TlZn₂I₅ (C2) by AM05 (remark: doubtful) => electron effective mass 0.92 electron masses
NiCo₂Ge₂ (P4/mbm), at 5 gigapascals by GAM => density of states within about 0.2 eV of the Fermi level 0.750 states/eV per atom
PbGe₂Br₆ (C2/m) by mTASK (remark: doubtful) => hole mass (harmonic mean over directions) 1.294 m_e
CdTiSO₆ (P3̄1c) by PBEsol+DMFT => largest lasting moment of a d shell in the paramagnet 0.000 μB, largest instantaneous moment of a d shell 1.147 μB
iron trihydride (Pm3̄m) by WC => magnetic moment 0.14 μB per atom
AgAu₂InSb₂ (P4̄m2) by WC => density of states within about 0.2 eV of the Fermi level 0.349 states/eV per atom
TaRu₂ (P6₄22), at 2 gigapascals by PET-MAD-S 1.6 (machine-learned potential) => volume 15.2 Å³ per atom
MoPt₂Se₃Te₃ (Cm) by HSE06 => computed band gap 0.00 eV
cadmium diarsenide (I4₁22) by r²SCAN => volume 25.5 Å³ per atom
Mo₅Ge₃ (I4/mcm), at 4 gigapascals by vdW-DF-C09 => density of states within about 0.4 eV of the Fermi level 0.670 states/eV per atom
Ru₂FeAl (Fm3̄m) by HSE06 (remark: not the ground state) => magnetic moment 0.80 μB per atom
hexagonal zinc telluride (P6₃mc), biaxially strained by -1.5% in the (112̄0) plane by CHGNet 0.3.0 (machine-learned potential) => energy relative to the unstrained cell 1.608 meV/atom, mean in-plane stress, positive in tension -0.520 GPa
SnMoS4 (Pmma), +1.6% biaxial strain in the (010) plane by rev-vdW-DF2 => lattice constant a 10.92 Å, lattice constant b 3.375 Å, lattice constant c 6.671 Å, density 4.634 g/cm³, mean distance to the nearest neighbour 2.454 Å, shortest distance from S to its first shell of neighbours 2.371 Å
BaAl₂Ga₂O₇ (P6₃/m), at 6 gigapascals by PET-OMAD-S (machine-learned potential) => volume 11.8 Å³ per atom
Na₂ScTiS₄ (P2/m) by r²SCAN => density 2.884 g/cm³, mean distance to the nearest neighbour 2.606 Å, lattice constant a 6.376 Å, lattice constant b 3.674 Å, lattice constant c 6.898 Å, β of the conventional cell 107.9 °
Hf2FeIr3 (Cmmm) by PBEsol+SOC => density of states within about 0.2 eV of the Fermi level 0.828 states/eV per atom, largest spin moment on one atom 2.435 μB, largest orbital moment on one atom, in size 0.074 μB
Co₂PdPt₄ (I4mm), in the Co₂PdNi₄ lattice by PBEsol => density of states within about 0.2 eV of the Fermi level 1.099 states/eV per atom, spin polarisation near the Fermi level -6.01 %, largest spin moment on one atom 1.485 μB
Mn₃FePd₄ (P4/mmm) by PBEsol (remark: not the ground state; without LO-TO splitting) => highest zone-center phonon 242 cm⁻¹
CoPd5 (C2/m) by PBEsol => volume 14.0 Å³ per atom
LuSF (R3̄m), +2.25% shear, axes [0001] and [112̄0] by r²SCAN (remark: doubtful) => electron effective mass 0.55 electron masses
Hg₃Mn₃Se₂Te₄ (P3m1) by vdW-DF => computed band gap 0.00 eV
Ti₂MoNi (P4/mmm) by r²SCAN => density 7.134 g/cm³, mean distance to the nearest neighbour 2.662 Å, lattice constant a 3.112 Å, lattice constant c 6.019 Å, mean distance from the Ni site to its 14 nearest neighbours 2.838 Å
PdAu₂Al₄ (R3̄m) by vdW-DF-C09 => volume 18.1 Å³ per atom
CaF2-type nickel disilicide, biaxially strained by +1.5% in the (001) plane by rSCAN => computed band gap 0.00 eV